DFT results

Compound; Space group; Case; Functional; Remark; Result
NiSi; Pnma; hydrogen trapped by the nickel vacancy, H coordinated by 1 Ni and 1 Si; PBEsol on rescaled r2SCAN geometries; not checked against measurements; "vacancy trapping energy of interstitial hydrogen neglecting zero-point energy (positive when trapping is favorable) 0.30 eV; Eb(H–vacancy) for interstitial H (positive = bound, incl. r²SCAN ZPE) 0.28 eV"
diamond cubic Si; Fd-3m; substitutional indium atom neighboring a substitutional antimony atom, charge 0, atom: Si with 3 Si at 2.33 Å and 1 In at 2.50 Å, 2.5 Å from the defect; PBEsol ΔSCF on r2SCAN geometries; "such values missed their lab check; one k-point can split like atoms by about 0.3 eV; the frozen core may make Si's shifts 10 to 20% too large"; Si 2p core-level shift (CLS) referenced to the ideal bulk crystal -0.45 eV
amorphous SiO2 surface bearing 4.1 OH per square nanometre; -; etch step (*O)3Si(OH) + HF(g) + HF(g) → (*O)2SiF(OH) + *OH + HF(g) (HF breaking the Si-O back bond, with a second HF as the proton's relay), 1.45 nm² cell, Si site starting with 1.60, 1.63, 1.64 and 1.64 Å bonds to O; ωB97M-V//r2SCAN+rVV10 with a CCSD(T) cluster correction; "not checked against measurements; one patch of a glass that a learned potential made; one site of one small amorphous model; the surface is metastable, as it has a lower form"; "co-adsorption energy of both molecules before reaction (negative if bound) -0.87 eV; reaction energy ΔE = E(separated products) − E(separated reactants) -0.97 eV; reaction energy before product desorption, relative to the separated reactants -1.19 eV"
monoclinic HfO2; P21/c; Sn on Hf's site next to interstitial H, charge 0, spin 1/2, about C1 symmetry, nucleus: O with 3 Hf at 2.11 to 2.25 Å and 1 Sn at 2.18 Å, 2.18 Å from the atom with the most spin; DD-PBE0 on HSE06 geometries; this charge is never the stable one; "¹⁷O isotropic hyperfine coupling constant -50.4 MHz; axial component of the ¹⁷O hyperfine tensor, (A∥ − A_iso)/2 -6.14 MHz; oxygen-17 quadrupole coupling constant (QCC) -1.92 MHz; site spin magnetisation (Voronoi-cell integration) 0.047 electrons"
Si DB (back bonds: 2 Ge, 1 O) near the HfO2/SiO2/Si0.75Ge0.25(001) interface (Si0.75Ge0.25 pseudomorphic to Si); -; 0.4 Å into the Si0.75Ge0.25 from interface 4, the lower (001) face of Si0.75Ge0.25 against SiO2, total charge -1, reaction: Si-H + H in a bond of the channel → bare Si + H2; r2SCAN; "one path at one site in one model; the bonds that change differ from those named; an end point may not be fully relaxed; the products have a lower arrangement; only H's modes are counted; the same calculation in HSE06 missed its lab check"; "ZPE correction to Ea,fwd with ordinary hydrogen (protium) -0.126 eV; ZPE correction to Ea,fwd with D in place of H -0.089 eV; zero-point energy correction to the reverse barrier for hydrogen -0.055 eV; zero-point contribution to the barrier of the back reaction with deuterium -0.039 eV; reaction ZPE change, products minus reactants, with ¹H -0.071 eV; ZPE correction to the reaction energy (D) -0.050 eV"
C54 TiSi2(001) / 4 atomic planes of Mo2N (fcc metal with ordered N in half of its octahedral holes)(001) / C54 TiSi2(001) junction; -; lowest layer first, 2D unit cells matched 7:8:7, largest strain 2%, 14° then 14° between close-packed rows of neighboring crystals, shortest axis a, longest axis c; PBEsol; "the same calculation in r2SCAN missed its lab check; an idealized interface"; work of adhesion of the top TiSi2 on Mo2N 3.34 J/m2
amorphous InGaZnO4 cooled from the melt at 3 K/ps; -; "O atom (neighbours Ga at 1.83 Å (which has 4 O), In at 2.15 Å (3 O), In at 2.21 Å (6 O); 3.85 Å from the defect) at an O vacancy holding one H (charge -1; as H on metal; the missing O was bonded to 1 Ga and 3 Zn; nearest metals Zn at 2.0 Å, Ga at 2.0 Å, In at 2.1 Å, Zn at 2.8 Å and Ga at 2.9 Å)"; LAK on r2SCAN geometries; "such values missed their lab check; a learned potential made the glass; metals trap two of the electrons, and in HSE06 such forms are almost never as stable as charge +1"; "¹⁷O quadrupole coupling C_Q (eQV_zz/h) 5.86 MHz; EFG asymmetry parameter η 0.47"
clean rutile TiO2(110); -; Cl atom (bonded to Ti of the surface) of the adsorbed product of the step HfCl4 → HfCl3* + Cl*, 0.87 nm⁻² coverage; HSE06 ΔSCF on r2SCAN+rVV10 geometries; "not checked against measurements; the product may have lower forms"; Cl 2p3/2 binding energy minus that of Cl bonded to Hf in gaseous HfCl4 -2.14 eV
the gas-phase ion-pair formation e⁻ + AlHI → AlI⁺ + H⁻ + e⁻; -; -; r2SCAN-D4//ωB97X-D3(BJ); not checked against measurements; thermodynamic energy threshold E_thr at 0 K 9.63 eV
MgO; Fm-3m; chromium in an interstitial position; DD-RSH-CAM; "a lower state may be missing; the guest may have taken a host atom's site; this method missed its lab check on levels"; emission bandwidth at 300 K for electron capture by a center of charge +3 0.98 eV
the gas-phase reaction Zr(tBu)(NMe2)3 → Zr(NMe2)3 + tBu; -; -; a collision-limit estimate on ωB97M-V//PBE0-D3(BJ); not checked against measurements; "log10 k∞ (s⁻¹), upper bound, 200 °C -8.6; log10 k∞ (s⁻¹), upper bound, 300 °C -3.6; log10 k∞ (s⁻¹), upper bound, 400 °C 0.0"
CuI(110); -; reaction Cu* + I* → Cu vacancy + CuI(g) at a top Cu atom (originally bonded to 3 I), 1.52 nm² cell; r2SCAN+rVV10; "not checked against measurements; includes a rearrangement of the surface; the vacancy's form may be peculiar to r2SCAN+rVV10"; energy change on desorption of the etch product 3.74 eV
gas-phase ion-pair formation e⁻ + RhCp(CO)(PH3) → Rh(CO)(PH3)⁺ + Cp⁻ + e⁻; -; -; ωB97M-V//ωB97X-D3(BJ); "not checked against measurements; a ground state's spin is unsure"; thermodynamic energy threshold E_thr at 0 K 8.70 eV
Al(N(CH3)2)* decomposition to Al* and N(CH3)2* on aluminum-terminated RuAl(100); -; -; optB88-vdW//rev-vdW-DF2; this method puts whole depositions too far uphill; energy change of the surface reaction, each species adsorbed on its own 0.41 eV
Ru(0001) with 1.0×10¹⁴ cm⁻² Cl adsorbed on the terrace; -; etch step *RuO3 + *Cl → RuO3Cl(g) (the Ru is an adatom, and takes Cl from the terrace), 1.01 nm² supercell; r2SCAN+rVV10; a structure isn't fully relaxed; "Ru-Cl separation at the saddle point (bond formed in the reaction) 2.77 Å; length of the shortest of 3 scissile Ru-Cl bonds in the transition-state geometry 2.47 Å; Ru–Cl separation at the saddle point (longest of 3 bonds broken in the reaction) 2.78 Å; lower bound on the imaginary frequency of the transition state 57 cm-1"
amorphous InZnO_x (In/Zn = 1/1); -; "In atom (bonded to 5 O; 2.68 Å from the defect) at interstitial H (charge -1; as a hydroxyl; nearest metals Zn at 2.5 Å, In at 2.6 Å, In at 2.7 Å, Zn at 2.8 Å and In at 2.8 Å)"; LAK on r2SCAN geometries; "such values missed their lab check, which had only other elements; a learned potential made the glass; it may ionize in a larger cell; metals trap two of the electrons, and in HSE06 such forms are almost never as stable as charge +1; includes a lasting rearrangement of the glass"; QCC C_Q for In-115 135 MHz